Simulation summary

[r2SCAN+rVV10] Si2CN4 (100)/SiC (110) [F-43m] interface: separation work = 2.34 J m⁻², shortest interfacial contact distance = 1.73 angstrom, interface dipole barrier = 0.37 eV
[r2SCAN+rVV10] cubic ZrO2 (110) (distorted by relaxation)/Nb (110) interface (remark: this method missed its lab check): film-normal component of the film material's bulk static dielectric tensor = 37.8, surface-normal component of the film material's bulk electronic dielectric tensor = 5.33
[r2SCAN with HSE06 band edges] NbTe2/SiGe (110) interface (remark: this method failed its lab check): electron injection barrier = 0.65 eV, hole injection barrier = 0.38 eV
[r²SCAN] NbO/6H-SiC (000-1) interface: interface energy = -1.00 J m⁻²
[r2SCAN+rVV10] Rh (100)/LaRhO3 (100) interface: shortest interfacial contact distance = 1.97 angstrom, interface dipole barrier = 1.06 eV
[r2SCAN+rVV10] Zr-terminated CaZrO3 (010) (orthorhombic perovskite type)/Ni (111) interface (remark: this method failed a lab check: a work of adhesion's change between two substrates): ideal work of separation (W_sep) = 1.63 J m⁻², work of adhesion Wad (at most 2γ_metal) = 1.63 J m⁻², wetting angle = 110 °
[r2SCAN+rVV10] monolayer GaTe stacked on monolayer PbI2: binding energy Eb = 9.55 meV/Å², interlayer distance = 3.854 angstrom, interfacial dipole step ΔV = 0.019 eV
[r2SCAN with HSE06 band edges] ZrO2 with a crystalline Hf3Al overlayer, interfacial oxygen 7 nm⁻² (remark: a learned potential made the glass; doubtful): hole injection barrier = 4.222 eV
[r2SCAN with HSE06 band edges] YSn3/ZnTe (110) interface (remark: this method failed its lab check): electron injection barrier = 1.04 eV, hole injection barrier = 0.92 eV
[r2SCAN+rVV10 with HSE06 band edges] Cu3Au (100)/Sb2S3 (100) interface (remark: this method failed a lab check: a barrier's change between two metals on one substrate): electron injection barrier = 0.73 eV, hole injection barrier = 1.06 eV
[r2SCAN with HSE06 band edges] Ca/Si (110) interface: electron injection barrier = 0.57 eV, hole injection barrier = 0.55 eV [experiment: Ca on Si: Schottky barrier for electrons 0.4 eV (n-type Si, polycrystalline metal, I-V)]
[r2SCAN with HSE06 band edges] Mg3La/c-BN (001) interface (remark: this method failed its lab check): electron injection barrier = 4.42 eV, hole injection barrier = 1.36 eV
[r²SCAN] Sr/AlP (001) interface: interface energy = -1.12 J m⁻²
[r2SCAN+rVV10] NiGe (001)/NdHg (100) interface: separation work = 2.83 J m⁻², shortest interfacial contact distance = 2.74 angstrom, ΔΦ (NiGe relative to NdHg) = 1.23 eV
[r2SCAN+rVV10] P63/mmc Mg(10-10) on P21/m Bi2In4S9(101): shortest interfacial contact distance = 2.39 angstrom, interface dipole barrier = 0.48 eV
[r2SCAN+rVV10] cubic LaAlO3 (110)/Cu2CdSnS4 (001) interface: separation work = 0.62 J m⁻², shortest interfacial contact distance = 2.02 angstrom, interface dipole barrier = -0.80 eV